Calculated properties

We ran r2SCAN meta-GGA on rhombohedral AlFe4Si2V [R3m] (uniaxially strained by -0.8% along [0001]) and found that its density of states within about 0.4 eV of the Fermi level is 0.397 states/eV per atom, its energy relative to the unstrained cell is 0.850 meV/atom and its uniaxial stress, positive in tension is -3.168 GPa.
When tetragonal Cu4MgMnZn2 [P4/mmm] (+3% isotropic strain within the (100) plane) is calculated with r2SCAN meta-GGA, the density of states within about 0.4 eV of the Fermi level is 0.299 states/eV per atom and the largest spin moment on one atom is 3.989 μB.
When MgCdRh8Zn4Sn2 [I4/mmm] (on the lattice of MgCdRh8Zn4Ge2) is calculated with DFT-LDA, the density of states within about 0.4 eV of the Fermi level is 0.340 states/eV per atom.
When Sc3Ti3FeBiSb [P-62m] is calculated with MVS, the density of states within about 0.4 eV of the Fermi level is 0.592 states/eV per atom, the spin polarisation near the Fermi level is 43.49 % and the largest spin moment on one atom is 2.462 μB.
When monoclinic ordered LaZn0.25Cd0.5Hg0.25Si [C2] (under 3 GPa) is calculated with DFT (PBEsol), the density of states within about 0.4 eV of the Fermi level is 0.622 states/eV per atom.
We ran HSE12s on orthorhombic Co2Ge2PdPt [Amm2] (under 1.5 GPa) and found that its density of states within about 0.4 eV of the Fermi level is 0.238 states/eV per atom and its largest spin moment on one atom is 1.899 μB.
When trigonal NiTi [P-3] (uniaxially strained by +1% along [0001]) is calculated with r2SCAN meta-GGA, the density of states within about 0.4 eV of the Fermi level is 1.068 states/eV per atom, the energy relative to the unstrained cell is 0.348 meV/atom and the uniaxial stress, positive in tension is 0.891 GPa.
When monoclinic CuSb3Sn2 [Cm] (+1% isotropic strain within the (001) plane) is calculated with vdW-DF, the density of states within about 0.4 eV of the Fermi level is 0.224 states/eV per atom.
When tetragonal HfO4V [I41md] is calculated with r2SCAN meta-GGA, the density of states within about 0.4 eV of the Fermi level is 0.251 states/eV per atom, the spin polarisation near the Fermi level is 99.95 % and the largest spin moment on one atom is 1.036 μB.
We ran r2SCAN+rVV10 on tetragonal AlNi12P3 [P4/mmm] (-0.8% isotropic strain within the (100) plane) and found that its density of states within about 0.4 eV of the Fermi level is 0.725 states/eV per atom.
We ran DFT (PBEsol) on orthorhombic AgNi [Pmma] (antiferromagnetic order between adjacent (010) planes) (remark: doubtful) and found that its density of states within about 0.4 eV of the Fermi level is 1.488 states/eV per atom and its largest spin moment on one atom is 0.333 μB.
We ran r2SCAN meta-GGA on tetragonal FeMoO6Sr2 [P4/mmm] (P4/mmm chemical order, 33% hetero-pairs) and found that its density of states within about 0.4 eV of the Fermi level is 0.235 states/eV per atom, its spin polarisation near the Fermi level is -37.27 %, its largest spin moment on one atom is 3.884 μB and its energy relative to the Fm-3m order is 42.19 meV/atom.
We ran DFT (PBEsol) on orthorhombic O9V4 [Pnma] (uniaxially strained by +1% along [010]) and found that its density of states within about 0.4 eV of the Fermi level is 0.322 states/eV per atom, its spin polarisation near the Fermi level is 51.87 %, its largest spin moment on one atom is 0.769 μB, its energy relative to the unstrained cell is 0.914 meV/atom and its uniaxial stress, positive in tension is 2.529 GPa.
We ran DFT (PBEsol) on tetragonal Co4GePtSi4V2 [I4mm] (under 10 GPa) and found that its density of states within about 0.4 eV of the Fermi level is 0.654 states/eV per atom and its largest spin moment on one atom is 0.000 μB.
We ran DFT (PBEsol) on Al7Ni5 [Pmm2] and found that its density of states within about 0.4 eV of the Fermi level is 0.476 states/eV per atom.
When monoclinic AsMoO5 [C2/c] (under 4 GPa) is calculated with r2SCAN meta-GGA, the density of states within about 0.4 eV of the Fermi level is 0.248 states/eV per atom, the spin polarisation near the Fermi level is 95.78 % and the largest spin moment on one atom is 0.907 μB.
When hexagonal AsCa [P-62m] (uniaxially strained by +1% along [0001]) is calculated with DFT-LDA, the density of states within about 0.4 eV of the Fermi level is 0.153 states/eV per atom.
When tetragonal CHf2N [P4/mmm] is calculated with r2SCAN meta-GGA, the density of states within about 0.4 eV of the Fermi level is 0.196 states/eV per atom and the energy relative to the Pmm2 order is 0.441 meV/atom.
We ran DFT-LDA on monoclinic Ag10AlCd [C2/m] (-2.25% isotropic strain within the (010) plane) and found that its density of states within about 0.4 eV of the Fermi level is 0.282 states/eV per atom.
We ran r2SCAN meta-GGA on Pb6GeSi5 [P3m1] and found that its density of states within about 0.4 eV of the Fermi level is 0.280 states/eV per atom.
We ran rev-vdW-DF2 on NiAlCl6 [C2/m] (+3% biaxial strain in the (100) plane) and found that its density of states within about 0.4 eV of the Fermi level is 0.361 states/eV per atom, its spin polarisation near the Fermi level is 81.83 %, its largest spin moment on one atom is 0.683 μB, its energy relative to the unstrained cell is 9.015 meV/atom and its mean in-plane stress, positive in tension is 2.404 GPa.
When hexagonal Cu9InSn2 [P-6m2] (in the Ag9InSn2 lattice) is calculated with DFT (PBEsol), the density of states within about 0.4 eV of the Fermi level is 0.354 states/eV per atom.
When cubic GaSb [Pa-3] is calculated with r2SCAN+D3(BJ), the density of states within about 0.4 eV of the Fermi level is 0.135 states/eV per atom.
We ran BEEF-vdW on YLu2Sc3Pd6 [Immm] (+1% uniaxial strain along [001]) and found that its density of states within about 0.4 eV of the Fermi level is 0.699 states/eV per atom.
When trigonal ordered Ga1.5Al1.5N2As [P3m1] is calculated with DFT (PBEsol), the density of states within about 0.4 eV of the Fermi level is 0.143 states/eV per atom.
We ran HSE06 hybrid DFT on orthorhombic Al6NbZr [Amm2] (in the ZrNbZn6 lattice) and found that its density of states within about 0.4 eV of the Fermi level is 0.414 states/eV per atom.
When tetragonal FeGeRh2 [I4/mmm] (120° magnetic spiral) is calculated with DFT (PBEsol), the density of states within about 0.4 eV of the Fermi level is 0.949 states/eV per atom, the largest spin moment on one atom is 2.970 μB and the energy relative to the parallel start is 73.75 meV per Fe atom.
When monoclinic O7Sb2Sn2 [C2/m] is calculated with r2SCAN meta-GGA, the density of states within about 0.4 eV of the Fermi level is 0.167 states/eV per atom.
We ran optB86b-vdW on orthorhombic MnW5 [Cmmm] (nonmagnetic calculation) and found that its density of states within about 0.4 eV of the Fermi level is 0.915 states/eV per atom.
We ran GAM on NiGa2S4 [C2/m] (-4.5% biaxial strain in the (001) plane) and found that its density of states within about 0.4 eV of the Fermi level is 0.252 states/eV per atom and its largest spin moment on one atom is 1.040 μB.
When tetragonal Au6NiV [P4/mmm] is calculated with AM05, the density of states within about 0.4 eV of the Fermi level is 1.021 states/eV per atom and the largest spin moment on one atom is 2.380 μB.
We ran BEEF-vdW on ZrCoGe [Pnma] and found that its density of states within about 0.4 eV of the Fermi level is 0.730 states/eV per atom.